Simulation summary

| Formula | Space group | System | Theory | Result |
|---|---|---|---|---|
| orthorhombic Cd₃Ni₂Tb₂ | Cmmm | - | r²SCAN | energy of formation -0.4 eV/atom |
| Al2O3: the α-Al2O3(0001) surface with 2 Cl and 2 H added, structure bb1125 | - | - | Our DFT code (PBEsol) | energy from the start -0.02 eV |
| F–Si(O)–Si–H dimers at +1% strain | - | - | VASP (PBE, initial state) | Si 2p shift of the right atom -0.23 eV |
| triclinic Mo₇N₁₂W | P1 | (0001) face | r²SCAN | surface energy 2.4 J/m2 |